Calculated properties

[HSE06] BiTlNaRb, slab model of the (11-20) surface, thickness ≈ 11 Å, indices referred to the ordered cell: theoretical band gap Eg = 0.98 eV
[r²SCAN] NbMg5O6 (space group C2/m): theoretical band gap Eg = 0.00 eV
[mBEEF] GaYF6 (space group Fm-3m): theoretical band gap Eg = 7.35 eV
[PBEsol] ZnReF6 (space group R-3), (11-20) surface, 5.2 Å film: theoretical band gap Eg = 1.08 eV
[PBEsol] Sc2Cu2In (space group P4/mbm), (101) surface, 12.3 Å film: theoretical band gap Eg = 0.00 eV
[HISS] Ir2HfSc (110) surface (space group P4/mmm), film thickness 11.0 Å: theoretical band gap Eg = 0.00 eV
[HISS] PdNa2Se2 (100) surface (space group Cmc21), film thickness 3.7 Å: theoretical band gap Eg = 2.33 eV
[HSE06] In4HgAs4Se (space group R3m): theoretical band gap Eg = 0.28 eV